First-principles data

* Ga3AlN2P2 (space group P3m1), O substituting for N (next to 1 Al and 3 Ga), 1 in 8: r²SCAN a 3.560 Å, c 11.50 Å, doped-site bond distance d_avg, averaged over the 4 nearest neighbours 2.142 Å, lattice volume change on a per-atom basis 1.573 %
* Hf4RuRh (space group P4/mmm): r²SCAN a 3.242 Å, c 10.49 Å, density ρ 13.82 g/cc, mean nearest-neighbor separation 2.806 Å, average distance from Rh to its 8 nearest neighbors 2.814 Å
* tetragonal La4Pt (space group #87): r²SCAN a 9.334 Å, c 3.786 Å
* orthorhombic SrV3O7 (space group #59), point defect Au_V (10-fold site), dopant: Au, 8.33%: r²SCAN (remark: doubtful) a 5.301 Å, unit-cell parameter b 10.43 Å, c 5.383 Å, mean shortest interatomic distance from the doping site 1.955 Å, lattice volume change on a per-atom basis -0.534 %
* monoclinic W2S3Se (space group #11), point defect N_S (site 2 of 3), dopant: N, 8.33%: r2SCAN+D3(BJ) a 5.518 Å, unit-cell parameter b 3.190 Å, c 12.59 Å, doped-site bond distance d_avg, averaged over the 3 nearest neighbours 2.005 Å, lattice volume change on a per-atom basis -1.056 %
* Ca5Au4Ge (space group P4/mmm): r²SCAN a 3.577 Å, c 18.35 Å, density ρ 7.503 g/cc, mean nearest-neighbor separation 3.113 Å, min. internuclear distance 3.106 Å
* tetragonal La2AuZn4Al3 (space group #115), point defect Si_Al (5-fold site), 1-in-12 replacement: r²SCAN a 4.330 Å, c 10.65 Å, doped-site bond distance d_avg, averaged over the 5 nearest neighbours 2.521 Å, lattice volume change on a per-atom basis -0.521 %
* Hf3Si2, (101) thin film, ~8 Å thick: GGA-PBEsol a 6.979 Å, unit-cell parameter b 7.855 Å, mean nearest-neighbor separation 2.595 Å, thickness excluding van der Waals radii 7.164 Å
* rhombohedral Mg3Ag2Al7 (space group #166), point defect Ge_Al (7-fold site), 1-in-28 replacement: r²SCAN (remark: doubtful: the cells may differ in a second way, such as a distortion that only some of them made, so their differences needn't come from the stated change) a 5.418 Å, c 25.99 Å, lattice volume change on a per-atom basis 0.235 %
* MgHfO3 (space group R-3): r²SCAN a 5.303 Å, c 14.12 Å
* orthorhombic CuBiS2 (space group #43): HSE a 7.654 Å, unit-cell parameter b 9.870 Å, c 9.439 Å, density ρ 6.272 g/cc, mean nearest-neighbor separation 2.383 Å, min. internuclear distance 2.313 Å; vs experiment: CuBiS2 (emplectite, Pnma): density = 6.393 g/cm³ (single crystal, X-ray density, X-ray diffraction)
* Hf6CuAs2 (space group P-62m): r²SCAN a 7.363 Å, c 3.629 Å, density ρ 12.52 g/cc, mean nearest-neighbor separation 2.731 Å, min. internuclear distance 2.584 Å
* rhombohedral ScCrS3 (space group #148): HSE a 6.248 Å, c 16.89 Å
* orthorhombic Mg2ZnSSe2 (space group #36), point defect Hg_Zn, 1-in-8 replacement: HSE a 12.39 Å, unit-cell parameter b 7.105 Å, c 6.623 Å, doped-site bond distance d_avg, averaged over the 4 nearest neighbours 2.598 Å, lattice volume change on a per-atom basis 1.050 %
* orthorhombic Mg4La2PtPd (space group #38), point defect Ba_La (next to 10 Mg and 3 Pd), 1-in-6 replacement: r²SCAN a 8.371 Å, unit-cell parameter b 4.323 Å, c 10.63 Å, doped-site bond distance d_avg, averaged over the 13 nearest neighbours 3.471 Å, lattice volume change on a per-atom basis 1.865 %
* orthorhombic perovskite BaTiO3, point defect Ce_Ba, 1-in-6 replacement: GGA-PBEsol a 3.954 Å, unit-cell parameter b 5.593 Å, c 5.597 Å, doped-site bond distance d_avg, averaged over the 12 nearest neighbours 2.720 Å, lattice volume change on a per-atom basis -2.412 %